DFT results

With r2SCAN+rVV10, we obtain for a SrS(100)/RbLaO2(10-14) junction an ideal work of separation of 0.398 J/m², a shortest interatomic distance across the interface of 2.49 angstrom and an interface dipole potential step ΔV of 0.769 eV.
With DFT-r2SCAN, we obtain for hexagonal Lu5Ge3 (space group P63/mcm) a B0 of 83 GPa.
With r2SCAN+rVV10, we obtain for a BiOBr(001)/BiOCl(001) junction an ideal work of separation of 0.370 J/m², a shortest interatomic distance across the interface of 3.65 angstrom and an interface dipole potential step ΔV of -0.0715 eV.
Calculations on a hexagonal C(0001)/Ag2BaSnSe4(010) junction with r2SCAN+rVV10 yield a shortest interatomic distance across the interface of 3.43 angstrom and an interface dipole potential step ΔV of -0.255 eV.
Calculations on a Nb5N6(10-10)/SiO2(100) (P41212) junction, lattice match 3 with r2SCAN+rVV10 yield a shortest interatomic distance across the interface of 1.72 angstrom.
Calculations on alpha-zirconium (space group P63/mmc) with DFT-r2SCAN yield a magnetic moment of 0.0 μ_B/atom.
With r2SCAN+rVV10, we obtain for P63/mmc Ti(10-11) on P63/mmc MgMoN2(10-10), fit 2 (remark: this method failed a lab check: work of separation) an ideal work of separation of 3.86 J/m².
Calculations on CaUO4(01-12) with a K2Se3(110) overlayer with r2SCAN+rVV10 with HSE06 band edges yield a barrier height for holes going from the film to the substrate of 2.38 eV and a barrier height for electrons going from the substrate to the film of 0.276 eV.
Calculations on a Bi(0001)/orthorhombic BaTiO3(010) junction with r2SCAN+rVV10 yield a shortest interatomic distance across the interface of 3.03 angstrom and an interface dipole potential step ΔV of 0.180 eV.
Calculations on F-43m BP(110) on Fm-3m BaSe(100) with r2SCAN+rVV10 with HSE06 band edges yield a barrier height for holes going from the film to the substrate of 1.14 eV and a barrier height for electrons going from the substrate to the film of 0.423 eV.
With r2SCAN+rVV10 with HSE06 band edges, we obtain for P63/mmc La(0001) on I-42d CuInTe2(103) (remark: this method failed a lab check: a barrier's change between two metals on one substrate) a Schottky barrier to the conduction band of 0.172 eV and a Schottky barrier to the valence band of 0.660 eV.
Calculations on the junction between MgSe and MgSeTe (6.25% Te), pseudomorphic on MgSe(001) with HSE06 + spin-orbit coupling yield a barrier height for electrons going from the first layer to the second layer of -0.0180 eV, a barrier height for holes going from the first layer to the second layer of -0.315 eV, a calculated energy gap of the first layer of 3.52 eV and a calculated energy gap of the second layer of 3.19 eV.
With r2SCAN+rVV10, we obtain for a CdP2(100)/Cs2TeCl6(111) junction, lattice match 2 an ideal work of separation of 0.264 J/m², a shortest interatomic distance across the interface of 2.78 angstrom and an interface dipole potential step ΔV of 0.802 eV.
With r2SCAN+rVV10, we obtain for a Na3AgO2(110)/InP(110) junction an ideal work of separation of 1.13 J/m², a shortest interatomic distance across the interface of 2.07 angstrom and an interface dipole potential step ΔV of -2.70 eV.
With r2SCAN+rVV10 with HSE06 band edges, we obtain for monoclinic Ga2O3(100) with a SnO2(101) overlayer a barrier height for holes going from the film to the substrate of 0.222 eV and a barrier height for electrons going from the substrate to the film of -1.09 eV.
Calculations on a Ca(110)/TlBr(110) junction with r2SCAN+rVV10 (remark: this method failed a lab check: work of separation) yield an ideal work of separation of 1.01 J/m².